Computed values

At the r2SCAN+SOC level, In5 Sr3 (Cmcm) (remark: The undoped crystal's own electrons and holes change the coefficient by 10 μV/K or more up to 10²¹ per cm³ at 300 K, up to 10²¹ at 600 K and up to 10²¹ at 900 K, and the second set's often at heavier doping and lower temperature too. Those values hang on the overlap, and on giving electrons and holes the same relaxation time. r2SCAN can close a real gap. HSE06 gives these bands no gap) shows an intrinsic c-axis thermopower at room temperature of 12 μV K⁻¹. According to r2SCAN+SOC, CoSbS (Pbca) (remark: The undoped crystal's own electrons and holes change the coefficient by 10 μV/K or more up to 10¹⁹ per cm³ at 600 K and up to 10²⁰ at 900 K, and the second set's often at heavier doping and lower temperature too. Those values, of which some even have their sign reversed, hang on the gap, and on giving electrons and holes the same relaxation time. r2SCAN usually makes a gap too narrow) has an intrinsic c-axis thermopower at 900 K of 39 μV K⁻¹. According to r2SCAN+SOC, Ta3AlC2 MAX phase (remark: The undoped crystal's own electrons and holes change the coefficient by 10 μV/K or more up to 10²⁰ per cm³ at 300 K, up to 10²¹ at 600 K and up to 10²¹ at 900 K, and the second set's often at heavier doping and lower temperature too. Those values, of which some even have their sign reversed, hang on the overlap, and on giving electrons and holes the same relaxation time. r2SCAN can close a real gap. HSE06 gives these bands no gap) has an intrinsic c-axis thermopower at room temperature of 3 μV K⁻¹, an intrinsic c-axis thermopower at 600 K of 0 μV K⁻¹ and an intrinsic c-axis thermopower at 900 K of -7 μV K⁻¹. According to HSE06+SOC, Se2 W1 (P6_3mc) has a thermoelectric power of the undoped crystal parallel to the a axis at 900 K of 15 μV K⁻¹. According to HSE06+SOC, Ba6BiP3 (P21/m) has a Seebeck coefficient S of the undoped material at 600 K of 10 μV K⁻¹. At the r2SCAN+SOC level, O4 Sn3 (P4_2/mbc) shows a Seebeck coefficient S of the undoped material at 900 K of -652 μV K⁻¹. At the r2SCAN+SOC level, Bi1 Ca1 O3 (P2_1/c) (remark: The undoped crystal's own electrons and holes change the coefficient by 10 μV/K or more up to 10¹⁹ per cm³ at 900 K, and the second set's often at heavier doping and lower temperature too. Those values hang on the gap, and on giving electrons and holes the same relaxation time. r2SCAN usually makes a gap too narrow. HSE06 gives these bands a gap of 1.44 eV) shows an undoped thermopower at 600 K with ∇T along the direction of best electrical conduction of -26 μV K⁻¹. According to r2SCAN+SOC, Pb9TiO11 (P4) has a Seebeck coefficient S of the undoped material at 900 K of -829 μV K⁻¹. At the HSE06+SOC level, Ba4 O1 P2 (Cmce) shows an undoped b-axis Seebeck coefficient at 900 K of -122 μV K⁻¹. According to r2SCAN+SOC, Al1 Te1 (P6_3/mmc) (remark: The undoped crystal's own electrons and holes change the coefficient by 10 μV/K or more up to 10¹⁸ per cm³ at 900 K, and the second set's often at heavier doping and lower temperature too. Those values hang on the gap, and on giving electrons and holes the same relaxation time. r2SCAN usually makes a gap too narrow. HSE06 gives these bands a gap of 1.38 eV) has an intrinsic c-axis thermopower at 900 K of 383 μV K⁻¹. At the HSE06+SOC level, Al3 C3 Lu1 (P6_3/mmc) shows a thermoelectric power of the undoped crystal parallel to the a axis at room temperature of -861 μV K⁻¹ and an intrinsic c-axis thermopower at room temperature of 768 μV K⁻¹. At the HSE06+SOC level, Ba1 Mg5 Sb4 (P-3m1) shows a thermoelectric power of the undoped crystal parallel to the a axis at room temperature of -676 μV K⁻¹ and an intrinsic c-axis thermopower at room temperature of 733 μV K⁻¹. According to r2SCAN+SOC, Mo1 S1 Se1 (P-6m2) (remark: The undoped crystal's own electrons and holes change the coefficient by 10 μV/K or more up to 10¹⁸ per cm³ at 600 K and up to 10¹⁹ at 900 K, and the second set's often at heavier doping and lower temperature too. Those values hang on the gap, and on giving electrons and holes the same relaxation time. r2SCAN usually makes a gap too narrow. HSE06 gives these bands a gap of 0.97 eV) has a thermoelectric power of the undoped crystal parallel to the a axis at room temperature of -383 μV K⁻¹ and an intrinsic c-axis thermopower at room temperature of 1235 μV K⁻¹. According to HSE06+SOC, Ca1 In4 Rh1 (Pmma) has an intrinsic c-axis thermopower at 600 K of 0 μV K⁻¹ and an intrinsic c-axis thermopower at 900 K of 0 μV K⁻¹. At the HSE06+SOC level, La6CrO12 (R-3) (remark: The holes are so heavy that they may hop rather than move in bands, which the calculation assumes) shows a thermoelectric power of the undoped crystal parallel to the a axis at 900 K of 914 μV K⁻¹ and an intrinsic c-axis thermopower at 900 K of 720 μV K⁻¹. At the HSE06+SOC level, Ge2 Pt1 Y1 (Immm) shows an intrinsic c-axis thermopower at room temperature of -5 μV K⁻¹, an intrinsic c-axis thermopower at 600 K of -5 μV K⁻¹ and an intrinsic c-axis thermopower at 900 K of -1 μV K⁻¹. At the r2SCAN+SOC level, S3 Sb4 (R-3m) (remark: The undoped crystal's own electrons and holes change the coefficient by 10 μV/K or more up to 10²⁰ per cm³ at 300 K, up to 10²¹ at 600 K and up to 10²¹ at 900 K, and the second set's often at heavier doping and lower temperature too. Those values, of which some even have their sign reversed, hang on the overlap, and on giving electrons and holes the same relaxation time. r2SCAN can close a real gap. HSE06 gives these bands no gap) shows an intrinsic c-axis thermopower at room temperature of 13 μV K⁻¹, an intrinsic c-axis thermopower at 600 K of -21 μV K⁻¹ and an intrinsic c-axis thermopower at 900 K of -89 μV K⁻¹. At the HSE06+SOC level, anti-Ruddlesden–Popper Ca4Bi2O shows a Seebeck coefficient S of the undoped material at 600 K of 6 μV K⁻¹. According to HSE06+SOC, Ag2CdSnS4 (Pm) has an undoped thermopower at room temperature with ∇T along the direction of best electrical conduction of -241 μV K⁻¹, an undoped thermopower at 600 K with ∇T along the direction of best electrical conduction of -164 μV K⁻¹, an undoped thermopower at 900 K with ∇T along the direction of best electrical conduction of -146 μV K⁻¹, an intrinsic thermopower along the second most conductive direction at room temperature of -615 μV K⁻¹, an intrinsic thermopower along the second most conductive direction at 600 K of -308 μV K⁻¹ and an intrinsic thermopower along the second most conductive direction at 900 K of -201 μV K⁻¹. According to HSE06+SOC, TaNiTe5 (Cmcm) has a thermoelectric power of the undoped crystal parallel to the a axis at room temperature of 1 μV K⁻¹, a thermoelectric power of the undoped crystal parallel to the a axis at 600 K of 2 μV K⁻¹ and a thermoelectric power of the undoped crystal parallel to the a axis at 900 K of 4 μV K⁻¹. According to r2SCAN+SOC, Fe(C4H4N8)(SCN)2·2H2O (P-1) (remark: The undoped crystal's own electrons and holes change the coefficient by 10 μV/K or more up to 10¹⁹ per cm³ at 600 K and up to 10²⁰ at 900 K, and the second set's often at heavier doping and lower temperature too. Those values hang on the gap, and on giving electrons and holes the same relaxation time. r2SCAN usually makes a gap too narrow; The holes are so heavy that they may hop rather than move in bands, which the calculation assumes) has a Seebeck coefficient S of the undoped material at room temperature of 5 μV K⁻¹, a Seebeck coefficient S of the undoped material at 600 K of -1 μV K⁻¹ and a Seebeck coefficient S of the undoped material at 900 K of -2 μV K⁻¹. According to HSE06+SOC, AgPtAsS2 (Cmc21) has an intrinsic c-axis thermopower at room temperature of -784 μV K⁻¹. According to r2SCAN+SOC, Ba2 Ca1 P2 (P2_1/c) has an intrinsic thermopower along the second most conductive direction at 900 K of -460 μV K⁻¹. According to r2SCAN+SOC, monoclinic NaSbS2 (C2/c) has an undoped thermopower at 600 K with ∇T along the direction of best electrical conduction of -81 μV K⁻¹ and an intrinsic thermopower along the second most conductive direction at 600 K of -189 μV K⁻¹.